{"formula": "HfTi2N4", "sg": "Cmcm, no. 63", "case": "Ca in dilute solid solution", "xc": "DFT-r2SCAN", "solution energy of Ca [eV]": -0.31, "E_sol(Ca) at the solubility limit [eV]": 2.73, "misfit volume of Ca [Å³]": 4.5}
{"formula": "Hf3ZrN", "sg": "Cm", "case": "dilute Ca solute", "xc": "DFT (LDA)", "solution energy of Ca [eV]": 1.30, "E_sol(Ca) at the solubility limit [eV]": 1.30, "misfit volume of Ca [Å³]": 5.1}